CaCo₃V₄O₁₂ (space group Im3̄) by PBEsol+DMFT -> largest persistent d-electron local moment in the paramagnet 2.786 μ_B, largest instantaneous d-electron local moment 2.840 μ_B